First-principles data

- NiSi (space group Pnma), Mg dissolved, rich limits set by the pure elements or spontaneous vacancies, ignoring other compounds: PBEsol on r2SCAN geometries (remark: not checked against measurements) equilibrium activation energy of diffusion as an interstitial, from its most stable site (Ni-rich) 5.04 eV, equilibrium activation energy of diffusion as an interstitial, from its most stable site (Si-rich) 3.86 eV
- Ti₅Si₃ (space group P6₃/mcm), Na dissolved, rich limits set by the pure elements or spontaneous vacancies, ignoring other compounds: r2SCAN (remark: not checked against measurements) equilibrium activation energy of diffusion as an interstitial, from its most stable site (Ti-rich) 1.41 eV, equilibrium activation energy of diffusion as an interstitial, from its most stable site (Si-rich) 2.71 eV
- W₂C (space group P-31m), Cu dissolved, rich limits set by the pure elements or spontaneous vacancies, ignoring other compounds: r2SCAN (remark: not checked against measurements) equilibrium activation energy of diffusion as an interstitial, from its most stable site (W-rich) 4.15 eV, equilibrium activation energy of diffusion as an interstitial, from its most stable site (C-rich) 4.20 eV
- Ti₂N (space group P4₂/mnm), Cu dissolved, rich limits set by the pure elements or spontaneous vacancies, ignoring other compounds: PBEsol on r2SCAN geometries (remark: not checked against measurements) equilibrium activation energy of diffusion as an interstitial, from its most stable site (Ti-rich) 0.62 eV, equilibrium activation energy of diffusion as an interstitial, from its most stable site (N-rich) 2.53 eV
- HfN (space group Fm-3m), dissolved W, rich limits set by the pure elements or spontaneous vacancies, ignoring other compounds: RPBE on r2SCAN geometries (remark: not checked against measurements) equilibrium activation energy of diffusion as an interstitial, from its most stable site (Hf-rich) 9.55 eV, equilibrium activation energy of diffusion as an interstitial, from its most stable site (N-rich) 10.32 eV
- MoN (space group Pnma), Ag dissolved, rich limits set by the pure elements or spontaneous vacancies, ignoring other compounds: PBEsol on r2SCAN geometries (remark: not checked against measurements; the perfect host can distort, which makes this less sure; this route is in doubt) equilibrium activation energy of diffusion as an interstitial, from its most stable site (Mo-rich) 8.70 eV, equilibrium activation energy of diffusion as an interstitial, from its most stable site (N-rich) 9.77 eV
- TaSi₂ (space group P6₂22), Pt dissolved, rich limits set by the pure elements or spontaneous vacancies, ignoring other compounds: RPBE on r2SCAN geometries (remark: not checked against measurements) equilibrium activation energy of diffusion as an interstitial, from its most stable site (Ta-rich) 4.54 eV, equilibrium activation energy of diffusion as an interstitial, from its most stable site (Si-rich) 3.87 eV
- NbN (space group P-6m2), Mo dissolved, rich limits set by the pure elements or spontaneous vacancies, ignoring other compounds: RPBE on r2SCAN geometries (remark: not checked against measurements) equilibrium activation energy of diffusion as an interstitial, from its most stable site (Nb-rich) 11.62 eV, equilibrium activation energy of diffusion as an interstitial, from its most stable site (N-rich) 13.53 eV
- TiC (space group Fm-3m), Zn dissolved, rich limits set by the pure elements or spontaneous vacancies, ignoring other compounds: r2SCAN (remark: not checked against measurements) equilibrium activation energy of diffusion as an interstitial, from its most stable site (Ti-rich) 5.67 eV, equilibrium activation energy of diffusion as an interstitial, from its most stable site (C-rich) 4.87 eV
- ZrN (space group Fm-3m), Ti dissolved, rich limits set by the pure elements or spontaneous vacancies, ignoring other compounds: RPBE on r2SCAN geometries (remark: not checked against measurements) equilibrium activation energy of diffusion as an interstitial, from its most stable site (Zr-rich) 8.65 eV, equilibrium activation energy of diffusion as an interstitial, from its most stable site (N-rich) 10.62 eV
- Ta₂N (space group P-31m), W dissolved, rich limits set by the pure elements or spontaneous vacancies, ignoring other compounds: PBEsol on r2SCAN geometries (remark: not checked against measurements; a lower, disordered structure isn't counted; this route is in doubt) equilibrium activation energy of diffusion as an interstitial, from its most stable site (Ta-rich) 8.65 eV, equilibrium activation energy of diffusion as an interstitial, from its most stable site (N-rich) 10.24 eV
- WC (space group P-6m2), Ag dissolved, rich limits set by the pure elements or spontaneous vacancies, ignoring other compounds: r2SCAN (remark: not checked against measurements) equilibrium activation energy of diffusion as an interstitial, from its most stable site (W-rich) 9.86 eV, equilibrium activation energy of diffusion as an interstitial, from its most stable site (C-rich) 10.32 eV
- Mo₂N (space group I4₁/amd), Ta dissolved, rich limits set by the pure elements or spontaneous vacancies, ignoring other compounds: PBEsol on r2SCAN geometries (remark: not checked against measurements; the host's order may not be its lowest; the perfect host can distort, which makes this less sure; the whole cell distorts, so it may depend on the cell's size; a lower, rearranged form of the interstitial may be missing; this route is in doubt) equilibrium activation energy of diffusion as an interstitial, from its most stable site (Mo-rich) 8.51 eV, equilibrium activation energy of diffusion as an interstitial, from its most stable site (N-rich) 8.81 eV
- MoSi2 (space group I4/mmm), dissolved Ta, rich limits set by the pure elements or spontaneous vacancies, ignoring other compounds: PBEsol on r2SCAN geometries (remark: not checked against measurements; may not be converged with the cell's size; this route is in doubt) equilibrium activation energy of diffusion as an interstitial, from its most stable site (Mo-rich) 8.57 eV, equilibrium activation energy of diffusion as an interstitial, from its most stable site (Si-rich) 10.37 eV
- WSi2 (space group I4/mmm), dissolved Ag, rich limits set by the pure elements or spontaneous vacancies, ignoring other compounds: RPBE on r2SCAN geometries (remark: not checked against measurements; may not be converged with the cell's size; this route is in doubt) equilibrium activation energy of diffusion as an interstitial, from its most stable site (W-rich) 7.34 eV, equilibrium activation energy of diffusion as an interstitial, from its most stable site (Si-rich) 6.89 eV
- WN (space group Pm-3m), dissolved Ru, rich limits set by the pure elements or spontaneous vacancies, ignoring other compounds: optB86b-vdW on r2SCAN geometries (remark: not checked against measurements; this route is in doubt) equilibrium activation energy of diffusion as an interstitial, from its most stable site (W-rich) 5.11 eV, equilibrium activation energy of diffusion as an interstitial, from its most stable site (N-rich) 6.19 eV